Calculated properties

Co3MnNa3O8 in R-3m, No. 166 (temperature: 300, mass of: Na, mass: 87.0) was studied in Boltzmann equation in r2SCAN+U, with Na's mass set to 87 (remark: without scattering by spins), where its mean lattice thermal conductivity at 300 K by the Boltzmann equation in r2SCAN+U, with one element's mass changed equals 12.49 W/(m K), its lattice thermal conductivity in its best direction at 300 K by the Boltzmann equation in r2SCAN+U, with one element's mass changed equals 16.63 W/(m K), its lattice thermal conductivity in its worst direction at 300 K by the Boltzmann equation in r2SCAN+U, with one element's mass changed equals 4.21 W/(m K), its ratio of the best direction's lattice thermal conductivity to the worst's at 300 K by the Boltzmann equation in r2SCAN+U, with one element's mass changed equals 3.95, its mean lattice thermal conductivity with one isotope of each element at 300 K by the Boltzmann equation in r2SCAN+U, with one element's mass changed equals 12.51 W/(m K) and its lattice thermal conductivity along a at 300 K by the Boltzmann equation in r2SCAN+U, with one element's mass changed equals 16.63 W/(m K).
Within Boltzmann equation in r2SCAN+U, with Ti's mass set to 17, O9Ti2V4 in P-3c1, No. 165 (temperature: 300, grain: 50, mass of: Ti, mass: 17.0) (remark: without scattering by spins) is found to have a mean lattice thermal conductivity at 300 K by the Boltzmann equation in r2SCAN+U, with one element's mass changed of 16.26 W/(m K), a lattice thermal conductivity in its best direction at 300 K by the Boltzmann equation in r2SCAN+U, with one element's mass changed of 16.42 W/(m K), a lattice thermal conductivity in its worst direction at 300 K by the Boltzmann equation in r2SCAN+U, with one element's mass changed of 15.94 W/(m K), a ratio of the best direction's lattice thermal conductivity to the worst's at 300 K by the Boltzmann equation in r2SCAN+U, with one element's mass changed of 1.03, a mean lattice thermal conductivity with one isotope of each element at 300 K by the Boltzmann equation in r2SCAN+U, with one element's mass changed of 16.40 W/(m K) and a lattice thermal conductivity along a at 300 K by the Boltzmann equation in r2SCAN+U, with one element's mass changed of 16.42 W/(m K).
Within Boltzmann equation in r2SCAN+U, with Ni's mass set to 24.3, Ni2SiO4 in Fd-3m (temperature: 300, mass of: Ni, mass: 24.3) (remark: without scattering by spins) is found to have a mean lattice thermal conductivity at 300 K by the Boltzmann equation in r2SCAN+U, with one element's mass changed of 38.99 W/(m K), a lattice thermal conductivity in its best direction at 300 K by the Boltzmann equation in r2SCAN+U, with one element's mass changed of 38.99 W/(m K), a lattice thermal conductivity in its worst direction at 300 K by the Boltzmann equation in r2SCAN+U, with one element's mass changed of 38.99 W/(m K), a ratio of the best direction's lattice thermal conductivity to the worst's at 300 K by the Boltzmann equation in r2SCAN+U, with one element's mass changed of 1.00, a mean lattice thermal conductivity with one isotope of each element at 300 K by the Boltzmann equation in r2SCAN+U, with one element's mass changed of 39.97 W/(m K) and a lattice thermal conductivity along a at 300 K by the Boltzmann equation in r2SCAN+U, with one element's mass changed of 38.99 W/(m K).
manganese titanate-I (temperature: 300, mass of: Mn, mass: 35.0) was studied in Boltzmann equation in r2SCAN+U, with Mn's mass set to 35 (remark: without scattering by spins), where its mean lattice thermal conductivity at 300 K by the Boltzmann equation in r2SCAN+U, with one element's mass changed equals 8.99 W/(m K), its lattice thermal conductivity in its best direction at 300 K by the Boltzmann equation in r2SCAN+U, with one element's mass changed equals 9.64 W/(m K), its lattice thermal conductivity in its worst direction at 300 K by the Boltzmann equation in r2SCAN+U, with one element's mass changed equals 7.68 W/(m K), its ratio of the best direction's lattice thermal conductivity to the worst's at 300 K by the Boltzmann equation in r2SCAN+U, with one element's mass changed equals 1.25, its mean lattice thermal conductivity with one isotope of each element at 300 K by the Boltzmann equation in r2SCAN+U, with one element's mass changed equals 9.01 W/(m K) and its lattice thermal conductivity along a at 300 K by the Boltzmann equation in r2SCAN+U, with one element's mass changed equals 9.64 W/(m K).
Within Boltzmann equation in r2SCAN+U, with Eu's mass set to 87.6, Cu3EuO4 in Pm-3n, No. 223 (temperature: 300, mass of: Eu, mass: 87.6) (remark: without scattering by electrons or spins; metallic, and in good metals electrons carry most of the heat; the lattice part leaves out scattering by electrons, so may be too high) is found to have a mean lattice thermal conductivity at 300 K by the Boltzmann equation in r2SCAN+U, with one element's mass changed of 6.07 W/(m K), a lattice thermal conductivity in its best direction at 300 K by the Boltzmann equation in r2SCAN+U, with one element's mass changed of 6.07 W/(m K), a lattice thermal conductivity in its worst direction at 300 K by the Boltzmann equation in r2SCAN+U, with one element's mass changed of 6.07 W/(m K), a ratio of the best direction's lattice thermal conductivity to the worst's at 300 K by the Boltzmann equation in r2SCAN+U, with one element's mass changed of 1.00, a mean lattice thermal conductivity with one isotope of each element at 300 K by the Boltzmann equation in r2SCAN+U, with one element's mass changed of 6.12 W/(m K) and a lattice thermal conductivity along a at 300 K by the Boltzmann equation in r2SCAN+U, with one element's mass changed of 6.07 W/(m K).
Within Boltzmann equation in r2SCAN+U, with Sr's mass set to 54.9, Ca3O4Sr in C2/m, No. 12 (temperature: 300, grain: 20, mass of: Sr, mass: 54.9) is found to have a mean lattice thermal conductivity at 300 K by the Boltzmann equation in r2SCAN+U, with one element's mass changed of 10.23 W/(m K), a lattice thermal conductivity in its best direction at 300 K by the Boltzmann equation in r2SCAN+U, with one element's mass changed of 11.75 W/(m K), a lattice thermal conductivity in its worst direction at 300 K by the Boltzmann equation in r2SCAN+U, with one element's mass changed of 8.87 W/(m K), a ratio of the best direction's lattice thermal conductivity to the worst's at 300 K by the Boltzmann equation in r2SCAN+U, with one element's mass changed of 1.32, a mean lattice thermal conductivity with one isotope of each element at 300 K by the Boltzmann equation in r2SCAN+U, with one element's mass changed of 10.36 W/(m K) and a mean width of the phonons, as a share of their frequency, at 300 K by the Boltzmann equation in r2SCAN+U, with one element's mass changed of 1.98 %.
Within Boltzmann equation in r2SCAN+U, with Te's mass set to 54, CrFeO6Te in P42nm, No. 102 (temperature: 300, mass of: Te, mass: 54.0) (remark: without scattering by spins) is found to have a mean lattice thermal conductivity at 300 K by the Boltzmann equation in r2SCAN+U, with one element's mass changed of 26.86 W/(m K), a lattice thermal conductivity in its best direction at 300 K by the Boltzmann equation in r2SCAN+U, with one element's mass changed of 30.62 W/(m K), a lattice thermal conductivity in its worst direction at 300 K by the Boltzmann equation in r2SCAN+U, with one element's mass changed of 24.98 W/(m K), a ratio of the best direction's lattice thermal conductivity to the worst's at 300 K by the Boltzmann equation in r2SCAN+U, with one element's mass changed of 1.23, a mean lattice thermal conductivity with one isotope of each element at 300 K by the Boltzmann equation in r2SCAN+U, with one element's mass changed of 27.15 W/(m K) and a lattice thermal conductivity along a at 300 K by the Boltzmann equation in r2SCAN+U, with one element's mass changed of 24.98 W/(m K).
Gd2O5Ti in Pnma, No. 62 (temperature: 300, mass of: Gd, mass: 47.9) was studied in Boltzmann equation in r2SCAN+U, with Gd's mass set to 47.9 (remark: without scattering by spins), where its mean lattice thermal conductivity at 300 K by the Boltzmann equation in r2SCAN+U, with one element's mass changed equals 8.30 W/(m K), its lattice thermal conductivity in its best direction at 300 K by the Boltzmann equation in r2SCAN+U, with one element's mass changed equals 12.23 W/(m K), its lattice thermal conductivity in its worst direction at 300 K by the Boltzmann equation in r2SCAN+U, with one element's mass changed equals 6.28 W/(m K), its ratio of the best direction's lattice thermal conductivity to the worst's at 300 K by the Boltzmann equation in r2SCAN+U, with one element's mass changed equals 1.95, its mean lattice thermal conductivity with one isotope of each element at 300 K by the Boltzmann equation in r2SCAN+U, with one element's mass changed equals 8.35 W/(m K) and its lattice thermal conductivity along a at 300 K by the Boltzmann equation in r2SCAN+U, with one element's mass changed equals 6.28 W/(m K).
Within Boltzmann equation in r2SCAN+U, with Rb's mass set to 39.1, CuF6NaRb2 in Fm-3m, No. 225 (temperature: 300, mass of: Rb, mass: 39.1) (remark: without scattering by spins) is found to have a mean lattice thermal conductivity at 300 K by the Boltzmann equation in r2SCAN+U, with one element's mass changed of 2.48 W/(m K), a lattice thermal conductivity in its best direction at 300 K by the Boltzmann equation in r2SCAN+U, with one element's mass changed of 2.48 W/(m K), a lattice thermal conductivity in its worst direction at 300 K by the Boltzmann equation in r2SCAN+U, with one element's mass changed of 2.48 W/(m K), a ratio of the best direction's lattice thermal conductivity to the worst's at 300 K by the Boltzmann equation in r2SCAN+U, with one element's mass changed of 1.00, a mean lattice thermal conductivity with one isotope of each element at 300 K by the Boltzmann equation in r2SCAN+U, with one element's mass changed of 2.49 W/(m K) and a lattice thermal conductivity along a at 300 K by the Boltzmann equation in r2SCAN+U, with one element's mass changed of 2.48 W/(m K).
Within Boltzmann equation in r2SCAN+U, with As's mass set to 50.9, popovite (As2Cu5O10) (temperature: 300, grain: 20, mass of: As, mass: 50.9) (remark: without scattering by spins) is found to have a mean lattice thermal conductivity at 300 K by the Boltzmann equation in r2SCAN+U, with one element's mass changed of 2.82 W/(m K), a lattice thermal conductivity in its best direction at 300 K by the Boltzmann equation in r2SCAN+U, with one element's mass changed of 4.09 W/(m K), a lattice thermal conductivity in its worst direction at 300 K by the Boltzmann equation in r2SCAN+U, with one element's mass changed of 1.58 W/(m K), a ratio of the best direction's lattice thermal conductivity to the worst's at 300 K by the Boltzmann equation in r2SCAN+U, with one element's mass changed of 2.60, a mean lattice thermal conductivity with one isotope of each element at 300 K by the Boltzmann equation in r2SCAN+U, with one element's mass changed of 2.83 W/(m K) and a lattice thermal conductivity along a at 300 K by the Boltzmann equation in r2SCAN+U, with one element's mass changed of 3.51 W/(m K).
mullite-type Bi2Fe4O9 (temperature: 300, grain: 50, mass of: Bi, mass: 56.0) was studied in Boltzmann equation in r2SCAN+U, with Bi's mass set to 56 (remark: without scattering by spins), where its mean lattice thermal conductivity at 300 K by the Boltzmann equation in r2SCAN+U, with one element's mass changed equals 4.07 W/(m K), its mean lattice thermal conductivity with one isotope of each element at 300 K by the Boltzmann equation in r2SCAN+U, with one element's mass changed equals 4.09 W/(m K) and its mean lattice thermal conductivity in grains of 50 nm at 300 K by the Boltzmann equation in r2SCAN+U, with one element's mass changed equals 2.39 W/(m K).
Within Boltzmann equation in r2SCAN+U, with Mn's mass set to 75, Mn2FeCr3O8 in R-3m (temperature: 300, mass of: Mn, mass: 75.0) (remark: without scattering by spins) is found to have a mean lattice thermal conductivity at 300 K by the Boltzmann equation in r2SCAN+U, with one element's mass changed of 24.72 W/(m K), a lattice thermal conductivity in its best direction at 300 K by the Boltzmann equation in r2SCAN+U, with one element's mass changed of 24.96 W/(m K), a lattice thermal conductivity in its worst direction at 300 K by the Boltzmann equation in r2SCAN+U, with one element's mass changed of 24.23 W/(m K), a ratio of the best direction's lattice thermal conductivity to the worst's at 300 K by the Boltzmann equation in r2SCAN+U, with one element's mass changed of 1.03, a mean lattice thermal conductivity with one isotope of each element at 300 K by the Boltzmann equation in r2SCAN+U, with one element's mass changed of 24.82 W/(m K) and a lattice thermal conductivity along a at 300 K by the Boltzmann equation in r2SCAN+U, with one element's mass changed of 24.96 W/(m K).